Calculations on the reaction Ti(cyclo[CCHCHCHCHCH])(C6H6)* → Ti(C6H6)* + cyclo[CCHCHCHCHCH]* on Si-terminated C54-TiSi2(111) with optB88-vdW//rev-vdW-DF2 (remark: this method puts whole depositions too far uphill) yield a reaction energy E_rxn, non-interacting separate adsorbates of -0.93 eV.

Calculations on an O atom (bonded to 3 In and 1 Ga; 3.70 Å from the defect) at an O vacancy (charge 0; the missing O was bonded to 2 In and 2 Zn; nearest metals In at 2.1 Å, Zn at 2.1 Å, Zn at 2.6 Å, In at 3.2 Å and In at 3.5 Å) in amorphous In-Ga-Zn oxide (In:Ga:Zn = 4:2:3) with LAK on r²SCAN geometries (remark: such values missed their lab check; a learned potential made the glass; it may ionize in a larger cell; includes a lasting rearrangement of the glass; the sign means little, as η is near 1) yield an oxygen-17 quadrupolar coupling C_Q of -2.09 MHz.

Calculations on adsorbed HI on clean CoSi2(111) with a Si–Co–Si triple layer as the outermost layer (coverage 0.91 per nm², reacted: split into I (on Co and Si) and H (on Co), 1 I-H bond opened) with vdW-DF2 (remark: not checked against measurements; other products may be lower) yield an energy of reactive adsorption from the gas phase, negative for exothermic adsorption of -1.24 eV.

With r2SCAN, we obtain for the complex of substitutional Cu_Al with off-centre S_Al in aluminum (space group Fm-3m, #225) (108-site supercell, 2.34 Å apart, on lattice sites 2.82 Å apart, sharing no host neighbours, S beside 4 Al) a change in relaxation volume upon pair formation of 2.2 Å3, a maximum displacement d_max of the host atoms of 0.05 Å, a Bader charge on Cu of -1.13 e, a shortest copper-aluminum distance of 2.48 Å, a distance of the copper atom from its nominal lattice position of 0.39 Å and a Bader charge on S of -1.61 e.

With B2GP-PLYP-D3(BJ)//ωB97X-D3(BJ), we obtain for gaseous Ir(Me-amd)⁻ (doublet, rearranged, anion of: (N,N'-dimethylacetamidinato)iridium) (remark: spin-contaminated) an electronic energy difference E(quartet) − E(doublet) of 0.07 eV.

With rev-vdW-DF2//r²SCAN+rVV10, we obtain for the reaction Ge (adatom) + Si (top layer) → Ge (top layer) + Si (adatom) (incorporation of an adatom) on clean Si(001)-2x1 with its in-plane lattice constant changed by −3.0% (2.22 nm² cell) (remark: not checked against measurements) a reaction energy for incorporation (negative = exothermic) of 0.08 eV.

With r2SCAN, we obtain for B on Hf's site in monoclinic HfO2 (space group P21/c) (in its lowest form at each charge) (remark: not checked against measurements) a (0/-) defect level above the top of the valence band of 0.20 eV, a dε(0/-1)/dP, referenced to the VBM of 6 meV/GPa and a rate of change with pressure of E_C − E_T for the (0/-1) level of -1 meV/GPa.

With DD-RSH-CAM, we obtain for Ba incorporated on the W sublattice (Ba_W) in 2H-tungsten disulphide (space group P63/mmc, #194) (remark: a charge may not be stable; a further charge may be stable) a lowest stable charge state q of -2 e.

Calculations on an H atom (neighbours Ga at 1.90 Å (which has 4 O), In at 1.97 Å (5 O); nearest O at 2.48 and 2.61 Å) at an O vacancy holding one H (charge +1; as H on metal; the missing O was bonded to 1 In and 2 Ga; nearest metals Ga at 1.9 Å, Ga at 2.1 Å, In at 2.3 Å, Zn at 2.8 Å and Zn at 3.1 Å) in glassy InGaZnO4 with HSE06 on r²SCAN geometries (remark: such values missed their lab check, which had only other elements; a learned potential made the glass; includes a lasting rearrangement of the glass) yield a ²H C_Q of 0.047 MHz and an electric field gradient asymmetry parameter of 0.20.

With LAK ΔSCF on r²SCAN geometries, we obtain for a Ga atom (with a share of the trapped electrons; neighbours O at 1.91, 1.92 and 1.93 Å; nearest metal Ga at 2.46 Å; 1.52 Å from the defect) at an O vacancy (charge 0; the missing O was bonded to 3 Ga; nearest metals Ga at 1.5 Å, Ga at 1.6 Å, Ga at 2.2 Å, Ga at 3.5 Å and Ga at 3.9 Å) in amorphous In-Ga oxide (In:Ga = 1:5) (remark: not checked against measurements; a learned potential made the glass) a Ga 2p BE shift vs. mean Ga BE of the defect-free film of -0.64 eV.

With ωB97M-V//ωB97X-D3(BJ), we obtain for the gas-phase dissociation BMe2(O2CH)⁻ → BMe2 + O2CH⁻ (remark: not checked against measurements; the ion is at best metastable) an energy change on dissociation at 0 K of 2.09 eV.

With r²SCAN+rVV10, we obtain for a C atom (in C5H13O2Si; bonded to 2 H and 2 C) of reacted Si(nPr)(OMe)3 (split into C5H13O2Si (on Mo) and CH3O (on Mo)) on pristine Mo(110) (coverage 0.65 per nm²) (remark: other products may be lower) a bonded C–H distance of 1.10 Å, a min. C-C bond distance of 1.52 Å, a d_max(C–C) of 1.53 Å and a Δz above the uppermost heavy atom of the adsorbate-free surface of 3.5 Å.

With r²SCAN+rVV10//rev-vdW-DF2, we obtain for (CH3)2NNH2 on Cu(111) (remark: the same calculation in rev-vdW-DF2 missed its lab check) an adsorbate binding energy (negative = attractive) of -1.18 eV and a reaction energy to form it from the gases CH4, NH3 and H2 of 2.57 eV.

Calculations on a full inhibitor layer of aniline (bound by aniline → C6H6N* + H*, opening a bond of the surface) on a-SiO2 in the dried state (surface concentration of free OH: 1.4/nm²) with Si sites that are strained and exposed (1.45 nm² cell, 1.4 molecules per nm²) with rev-vdW-DF2//r²SCAN+rVV10 (remark: r2SCAN+rVV10 missed its lab check on layers' densities and losses; one more molecule would fit; one patch of a glass that a learned potential made; sensitive to the site; the layer with a gap isn't in its best packing; the slab has a lower form) yield a reaction energy for re-adsorption of the most weakly bound molecule of -2.67 eV.

Calculations on a free-standing (111) slab of polar orthorhombic (Pca21) ZrO2 with 3 cation layers (polar axis c, with 4 H2O taken up on each face and 1 × (H⁺ taken off on the positive face and H⁺ added on the negative face) per 46 Å² cell) with r²SCAN+rVV10 (remark: not checked against measurements; some molecules are loosely bound and turn easily; sensitive to the arrangement of H; the k-mesh can miss a band edge) yield an ionization energy (IE) of the surface toward which the polarization points of 6.26 eV, an IE of the P⁻ face of 5.66 eV, an electron affinity E_vac − E_C on the side with positive bound polarization charge of 1.53 eV, an electron affinity (negative polarization face) of 0.94 eV and a calculated bandgap energy (counting any surface states) of 4.72 eV.

With r²SCAN ΔSCF on r²SCAN+rVV10 geometries, we obtain for an O atom (in H3O4Ru; bonded to H and Ru, and to Si of the surface; O-Ru 2.14 Å, O-surface Si 1.76 Å; one of 2 alike) of reacted RuO4 (split into ORu (on C and Si) and 3 × OH (with H from the slab, on Si)) on 4H-SiC(0001) surface with each topmost Si atom capped by one H atom (coverage 1.02 per nm²) (remark: its lab check passed, but had no case like this; other products may be lower) an O 1s binding energy (referenced to the vacuum level of the adsorbate-free surface, calibrated to one measured line) of 536.99 eV.